Computed values

At the r²SCAN+rVV10 level, a free-standing (111) film of 5 cation layers cut from polar orthorhombic (Pca21) ZrO2 (polar axis c, with 4 × (O added as a peroxide) on each face per 46 Å² cell) (remark: not checked against measurements; the k-mesh can miss a band edge) shows an ionisation potential at the positive polar surface of 6.44 eV, an ionisation energy I of the surface with negative bound charge of 7.66 eV, an electron affinity χ of the positively poled surface of 4.16 eV, an electron affinity (EA) on the face with negative polarisation charge of 5.38 eV and a computed bandgap (counting any surface states) of 2.3 eV.
According to HSE06 on r²SCAN+rVV10 geometries, a free-standing (100) film of 6 cation layers cut from polar orthorhombic (Pca21) Hf0.5Zr0.5O2 (polar axis c, Hf and Zr in alternate planes, bare) (remark: this method missed its lab check; the k-mesh can miss a band edge) has an ionisation potential from the bulk valence band maximum at the positively polarised face of 8.53 eV and an IE from the bulk valence band edge (P⁻ face) of 8.73 eV.
At the r²SCAN+rVV10 level, an unsupported (101) slab of rutile GeO2 (space group P42/mnm) containing 6 cation layers (at +2% biaxial strain, bare) (remark: the same calculation in HSE06 missed its lab check; the k-mesh can miss a band edge) shows a bulk-referenced ionization potential (average of the two surfaces) of 8.63 eV.
According to one-shot HSE06 on r²SCAN+rVV10 orbitals and geometries, a free-standing (0001) film of 6 cation layers cut from wurtzite (P63mc) GaN (2×2 cell, with 3 × (F⁻ added on the positive face and H⁺ added on the negative face) per 35 Å² cell) (remark: not checked against measurements; sensitive to the arrangement of H; the k-mesh can miss a band edge) has an ionisation potential at the positive polar surface of 8.15 eV, an ionisation energy I of the surface with negative bound charge of 4.79 eV, an electron affinity χ of the positively poled surface of 4.98 eV, an electron affinity (EA) on the face with negative polarisation charge of 1.62 eV and a computed bandgap (counting any surface states) of 3.2 eV.
At the HSE06 on r²SCAN+rVV10 geometries level, a freestanding (010)-oriented HfO2 thin film 6 cation layers thick, cut from the ferroelectric orthorhombic Pca2_1 phase (polar axis c, with 1 H2O taken up on each face per 26 Å² cell) (remark: not checked against measurements; sensitive to the arrangement of H; the k-mesh can miss a band edge) shows an ionization energy averaged over both surfaces of 7.61 eV, a mean of the top- and bottom-surface EAs of 1.60 eV and a computed bandgap (counting any surface states) of 6.0 eV.
According to one-shot HSE06 on r²SCAN+rVV10 orbitals and geometries, the 10-cation-layer free-standing (110) slab of NaCl-type MgO (Fm-3m) (2×2 cell, with 3 H2O taken up on each face per 50 Å² cell) (remark: this method missed its lab check; sensitive to the arrangement of H; the k-mesh can miss a band edge) has a depth of the bulk valence band maximum below the higher of the two surface vacuum levels of 6.60 eV and an ionization energy (IE) from the bulk VBM to the lower of the two faces' vacuum levels of 6.46 eV.
At the one-shot HSE06 on r²SCAN+rVV10 orbitals and geometries level, a freestanding 6-cation-layer (100) slab cleaved from bulk C2/m β-Ga2O3 (indexed on a 12.2 × 3.0 × 5.8 Å cell, 2×1 cell, with 1 H2O taken up on each face per 35 Å² cell) (remark: this method missed its lab check; sensitive to the arrangement of H; the k-mesh can miss a band edge) shows a bulk-referenced ionization potential (average of the two surfaces) of 7.39 eV.
According to one-shot HSE06 on r²SCAN+rVV10 orbitals and geometries, a free-standing (0001) film of 8 cation layers cut from α (corundum, R-3c) Al2O3 (indexed on a 4.8 × 4.8 × 13.0 Å cell, with 1 × (3 O replaced by 2 N) on each face per 20 Å² cell) (remark: not checked against measurements; it may have no barrier to the lower form; only metastable; the k-mesh can miss a band edge) has an ionization potential (IP) at the face with the higher vacuum level of 7.48 eV, an IP (surface with the lower vacuum level) of 6.27 eV, an electron affinity of the surface with the higher vacuum level of 3.89 eV, a depth of the conduction band minimum below the lower of the two surface vacuum levels of 2.68 eV and a computed bandgap (counting any surface states) of 3.6 eV.
At the r²SCAN+rVV10 level, an unsupported (001) thin film of brookite-phase TiO2 with 4 cation layers (indexed on a 9.2 × 5.4 × 5.1 Å cell, bare) (remark: the same calculation in HSE06 missed its lab check; the k-mesh can miss a band edge) shows a bulk-referenced ionization potential (average of the two surfaces) of 7.43 eV.
At the one-shot HSE06 on r²SCAN+rVV10 orbitals and geometries level, a free-standing (0001) film of 10 cation layers cut from layered hexagonal (P63/mmc) ZnO (indexed on a 3.4 × 3.4 × 4.4 Å cell, bare) (remark: not checked against measurements; the k-mesh can miss a band edge) shows an ionization energy averaged over both surfaces of 6.79 eV, a mean of the top- and bottom-surface EAs of 3.88 eV and a computed bandgap (counting any surface states) of 2.9 eV.
At the one-shot HSE06 on r²SCAN+rVV10 orbitals and geometries level, a freestanding (100)-oriented Hf0.5Zr0.5O2 thin film 6 cation layers thick, cut from the ferroelectric orthorhombic Pca2_1 phase (polar axis c, Hf and Zr in alternate planes, 1×2 cell, bare, doped with 1 Sr for Hf and 1 O vacancy per 51 Å² cell, dopants in the middle layers) (remark: not checked against measurements; the k-mesh can miss a band edge) shows an ionisation energy (face with the higher vacuum level before doping) of 8.00 eV, an ionisation energy (face with the lower vacuum level before doping) of 8.42 eV, an electron affinity (face with the higher vacuum level before doping) of 2.93 eV, an electron affinity (face with the lower vacuum level before doping) of 3.35 eV and a computed bandgap (counting any surface states) of 5.1 eV.
At the HSE06 on r²SCAN+rVV10 geometries level, a free-standing (0001) film of 4 cation layers cut from hexagonal (P-3m1) La2O3 (indexed on a 3.9 × 3.9 × 6.1 Å cell, bare) (remark: this method missed its lab check; the k-mesh can miss a band edge) shows a bulk-referenced ionization potential (average of the two surfaces) of 6.29 eV.